First-principles data

clean (0001) surface of titanium, surface Ti atom (bonded to H and 9 Ti; 0.1 Å below the adsorbate-free surface's top heavy atom) beside reacted HCOOH (split into CHO2 (on Ti) and H (on Ti)), at a coverage of 0.84/nm² / r2SCAN+rVV10 (remark: other products may be lower) / Ti–H bond length: 1.84 angstrom / Ti-Ti bond length (min): 2.73 angstrom / largest bonded Ti–Ti distance: 3.01 angstrom